## hydroxylated α-cristobalite SiO₂(101) (single silanols, 4.9 OH/nm²), band of the bend of OH bonded to Si (the higher in wavenumber of 2 such; one mode per cell) at the reacting site before the step Zn-O-H* + HfCl4 → Zn-O-HfCl3* + HCl (earlier: ZnMe2 binds at O-H and loses Me as CH4, then H2O replaces the grafted group's Me with OH, releasing CH4), 1.6 nm² cell
rev-vdW-DF2 results
remark: such values missed their lab check in r2SCAN+rVV10
harmonic wavenumber: 1127 cm-1